First-principles data

HSE06 predicts that rhombohedral MnPtBr$_{6}$ in R-3, no. 148 has an average volume per atom of 26.9 Å^3/atom.